{"formula": "ordered Ge0.1Si0.9", "sg": "I-4", "xc": "PBE", "static dielectric constant ε0": 13.4}
{"formula": "HfTaNb2N4", "sg": "P2/m", "xc": "r2SCAN", "E_form [eV per atom]": -1.35}
{"formula": "VWO5", "sg": "Amm2", "xc": "CHGNet 0.3.0 (machine-learned potential)", "average volume per atom [Å^3/atom]": 13.3}
{"formula": "In5NP3As", "sg": "Cc", "case": "Cc configuration, 42% heteroatomic pairs", "xc": "PET-OMat-S (machine-learned potential)", "energy relative to the ordered Cm structure [meV atom⁻¹]": -2.166}
{"formula": "HfTaC2", "sg": "P-4m2", "xc": "vdW-DF", "lowest zone-center optical phonon frequency (negative if imaginary) [cm⁻¹]": 125.8}
{"formula": "Cu5Zn2O7", "sg": "C2/m", "xc": "PBEsol", "D(E) averaged from about 0.4 eV below to about 0.4 eV above EF [states/eV per atom]": 0.630, "spin polarization P close to the Fermi level [%]": -1.16, "largest local spin magnetic moment μ_spin [μB]": 0.180}
{"formula": "ordered InSe0.75S0.25", "sg": "P-3m1", "case": "P-3m1 configuration, 17% heteroatomic pairs", "xc": "r2SCAN+D3(BJ)", "effective mass of electrons [m₀]": 0.14}
{"formula": "MgZn2Se3", "sg": "Imm2", "xc": "RPBE", "hole effective mass (harmonic mean over directions) [m₀]": 0.345}
{"formula": "TiMo3", "sg": "R-3m", "xc": "revTPSS", "D(E) averaged from about 0.2 eV below to about 0.2 eV above EF [states/eV per atom]": 0.780, "mean Fermi velocity ⟨vF⟩ [10⁵ m/s]": 5.411}
{"formula": "Ge2VSbTe5", "sg": "P3m1", "case": "-2.25% biaxial strain in the (0001) plane", "xc": "LDA", "D(E) averaged from about 0.2 eV below to about 0.2 eV above EF [states/eV per atom]": 0.515, "spin polarization P close to the Fermi level [%]": 90.38, "largest local spin magnetic moment μ_spin [μB]": 1.984}
{"formula": "SnSi4C", "sg": "P3m1", "case": "-1.6% (0001) biaxial strain", "xc": "PBEsol", "remark": "doubtful", "elastic strain energy [meV atom⁻¹]": 2.511}
{"formula": "Na2TaNbO6", "sg": "R3", "xc": "GLLB-SC", "remark": "doubtful", "hole effective mass (harmonic mean over directions) [m₀]": 3.379}
{"formula": "AuScSTe", "sg": "R3m", "xc": "PET-OMAD-S (machine-learned potential)", "elastic stiffness coefficient c11 [GPa]": 63.39, "elastic stiffness coefficient c12 [GPa]": 71.50, "elastic stiffness coefficient c13 [GPa]": 24.46, "elastic stiffness coefficient c33 [GPa]": 53.57, "elastic stiffness coefficient c44 [GPa]": -7.23}
{"formula": "Bi2Se", "sg": "P-3m1", "case": "+1.2% biaxial strain in the (10-10) plane", "xc": "GFN1-xTB (tight binding)", "average volume per atom [Å^3/atom]": 28.6}
{"formula": "Cu2ZnSiTe4", "sg": "I-42m", "case": "pressure: 4 GPa", "xc": "revPBE", "calculated Eg (direct) [eV]": 0.514, "experiment": "Cu2ZnSiTe4 (tetragonal, I-42m) at ambient pressure: band gap = 1.47 eV"}
{"formula": "B2 GdRh", "case": "pressure: 4 GPa", "xc": "PBE", "lattice parameter a [angstrom]": 3.423, "crystallographic density Dx [g/cm³]": 10.78, "mean nearest-neighbour distance [angstrom]": 2.964, "⟨d⟩ from the Gd site to its 8 NNs [angstrom]": 2.964, "experiment": "GdRh (CsCl type, Pm-3m) at ambient pressure: a = 3.44 Å"}
{"formula": "CuPt-ordered GaAlAs2", "sg": "R3m", "case": "-1% biaxial strain in the (0001) plane", "xc": "PBE+D3(BJ)", "average volume per atom [Å^3/atom]": 22.5}
{"formula": "C15 ZrZn2", "sg": "Fd-3m", "case": "uniaxial strain ∥ [001]: -1%", "xc": "PBEsol", "D(E) averaged from about 0.2 eV below to about 0.2 eV above EF [states/eV per atom]": 1.223, "elastic strain energy [meV atom⁻¹]": 1.045}
{"formula": "BaTaO3", "sg": "Pm-3m", "case": "-1% biaxial strain in the (111) plane", "xc": "r2SCAN", "average volume per atom [Å^3/atom]": 13.6}
{"formula": "LuGaSn", "sg": "Imma", "case": "at 4.5 GPa", "xc": "MACE-MPA-0 (machine-learned potential)", "average volume per atom [Å^3/atom]": 21.7}
{"formula": "Mo7CrN8", "sg": "P3m1", "case": "+2.4% (0001) biaxial strain", "xc": "PBEsol", "lattice parameter a [angstrom]": 5.788, "c-axis length [angstrom]": 5.480, "crystallographic density Dx [g/cm³]": 8.727, "mean nearest-neighbour distance [angstrom]": 2.108, "d_min(Cr–first shell) [angstrom]": 2.046, "distance from chromium to the furthest atom in its first coordination sphere [angstrom]": 2.192}
{"formula": "Li3PS4", "sg": "I-42m", "case": "uniaxial strain ∥ [110]: -2%", "xc": "PBEsol", "average lateral strain [%]": 0.764}
{"formula": "LaPt2Si", "sg": "R-3m", "xc": "PBE", "calculated VBM–CBM gap [eV]": 0.00}
{"formula": "WSe3", "sg": "P4/ncc", "case": "-0.5% (001) biaxial strain", "xc": "PBE+D3(BJ)", "effective mass of electrons [m₀]": 0.31}